First-principles data

[optB88-vdW] Zn2Ir4TiHf (I-4m2): density of states within about 0.4 eV of the Fermi energy = 0.427 states/eV per atom
[DFT-PBEsol] Pb4SSe2Te (R3m), R3m atomic arrangement with 30% mixed pairs: volume per atom = 28.9 Å3/atom
[PBEsol+DMFT] Pd4MnSc (F-43m): calculated band gap = 0.00 eV
[hybrid DFT (HSE06)] Pt6ZnMg (Fm-3m), ε_biax = -0.8% in the (111) plane: density of states within about 0.2 eV of the Fermi energy = 0.711 states/eV per atom, strain-induced change in total energy = 2.389 meV atom⁻¹, average in-plane stress (tensile positive) = -3.385 GPa